Calculated properties

Task: estimate the PBEsol result for hexagonal CaGe₂ (P6₃mc, no. 186) (+1% biaxial strain in the (0001) plane).
Answer: lattice parameter a 4.033 Å, unit-cell edge length c 9.968 Å, crystallographic density Dx 4.383 g/cm³, ⟨dNN⟩ 2.698 Å, smallest first-neighbour distance of germanium 2.560 Å and maximum distance from Ge to its first-shell neighbors 2.560 Å

Task: estimate the r²SCAN+rVV10 result for orthorhombic ordered SnS₀.₅Se₀.₅ (Pmn2₁, no. 31).
Answer: lattice parameter a 4.038 Å, b 11.35 Å, unit-cell edge length c 4.524 Å, crystallographic density Dx 5.582 g/cm³ and ⟨dNN⟩ 2.688 Å

Task: estimate the PBE result for monoclinic Tl₂BiSbTe₄ (C2/m, no. 12).
Answer: lattice parameter a 16.04 Å, b 4.533 Å, unit-cell edge length c 7.852 Å, crystallographic density Dx 7.367 g/cm³, ⟨dNN⟩ 3.198 Å and conventional unit-cell parameter β 99.36 °

Task: estimate the PBEsol result for ScInAlN3 (P4mm).
Answer: lattice parameter a 3.142 Å, unit-cell edge length c 13.23 Å, crystallographic density Dx 5.817 g/cm³ and ⟨dNN⟩ 2.138 Å

Task: estimate the PBEsol result for tetragonal Sc₂O₂Se (I4/mmm, no. 139).
Answer: lattice parameter a 3.583 Å, unit-cell edge length c 11.22 Å, crystallographic density Dx 4.633 g/cm³ and ⟨dNN⟩ 2.267 Å

Q: What does PBEsol give for rhombohedral InGaScAlO₆ (R3, no. 146)?
A: The lattice parameter a is 5.130 Å, the unit-cell edge length c is 13.97 Å, the crystallographic density Dx is 5.516 g/cm³ and the ⟨dNN⟩ is 1.952 Å.

Q: What does PBE+U give for orthorhombic Li₃Ho₂GdPb₃ (Imm2, no. 44)?
A: The lattice parameter a is 4.801 Å, the b is 21.80 Å and the unit-cell edge length c is 8.331 Å.

Task: estimate the PBEsol result for monoclinic Ga₆SbBi₅ (Cm, no. 8) (-1.5% uniaxial strain along [010]).
Answer: lattice parameter a 14.77 Å, b 4.389 Å, unit-cell edge length c 12.66 Å, crystallographic density Dx 7.098 g/cm³, ⟨dNN⟩ 2.703 Å and smallest first-neighbour distance of bismuth 2.719 Å